Computed values

Compound & Space group & System & Method & Remark & Result & experimental value \\
\hline
Ti3HfN2 & Amm2 & As_N center (next to 1 Hf and 5 Ti), 1 in 8 & MACE-MPA-0 (machine-learned potential) & - & substitution energy 3.86 eV & - \\
SnSi2O6 & C2 & - & PBE & - & volume 14.9 Å³ per atom & - \\
TiHfSi2 & P21/m & - & PBEsol & - & volume 15.7 Å³ per atom & - \\
In4Sb3As & P-43m & Pb_In center, 1 in 16 & revTPSS & doubtful & net spin moment of the cell 0.119 μB; largest spin moment on one atom 0.012 μB & - \\
hexagonal ZnTe & P63mc & (10-10) face, 7.5 Å film & PBE & - & electron affinity 3.53 eV & ZnTe (zincblende, F-43m): electron affinity = 3.53 eV (300 K) \\
MnAs & Pnma & (100) face, 5.4 Å film & PBEsol & - & surface energy 2.02 J/m² & - \\
ZrAs2 & Pnma & v_Zr^0 center, 24-atom cell, Zr-rich & PET-OMAD-S (machine-learned potential) & - & formation energy 4.15 eV & - \\
cubic ReO3 & - & Ta_Re center, 25% Ta & WC & doubtful & density of states within about 0.4 eV of the Fermi level 0.191 states/eV per atom & - \\
Zn4S3Se & Amm2 & - & LDA & - & volume 19.2 Å³ per atom & - \\
In3Al5P6As2 & C2 & - & PET-MAD-S 1.6+D3(BJ) (machine-learned potential) & - & volume 22.6 Å³ per atom & - \\
WNbSe4 & P-6m2 & v_W^0 center, 24-atom cell, from the pure elements & LDA & doubtful: it includes the strain energy of another functional's geometry & formation energy 4.67 eV & - \\
AlGaLi2O4 & C2/m & - & PBEsol & - & electron effective mass 0.48 electron masses & - \\